Computed values

Calculations on the (11-20) surface plane of BaSbAs in P3m1 (9.6 Å thick film) with MVS yield a workfunction of 3.55 eV.